We ran GGA-PBEsol on orthorhombic Zn2GaNO2 (Cmc21) and found that its volume per atom is 11.7 A^3/atom.
We ran HISS on Rb2CuAuCl2Br4 (I4/mmm) and found that its me* is 0.37 m₀.